Calculated properties

| Compound | Space group | Theory | Unit-cell parameter a [Å] | b lattice parameter [Å] | Lattice parameter c [Å] | ρ_calc [g/cm3] | Mean NN distance [Å] | Shortest interatomic distance [Å] |
|---|---|---|---|---|---|---|---|---|
| Fe-Co-Pt compound FeCoPt | Imm2 | PBEsol | 2.632 | 3.568 | 7.940 | 13.80 | 2.551 | 2.532 |